First-principles data

## orthorhombic Ta2S5 in Cmmm
revTPSS results
near-Fermi-level density of states (DOS, window half-width ≈ 0.2 eV): 0.543 states/eV per atom

## zeta-phase Ta4C3
PBE+D3(BJ) results
near-Fermi-level density of states (DOS, window half-width ≈ 0.2 eV): 0.289 states/eV per atom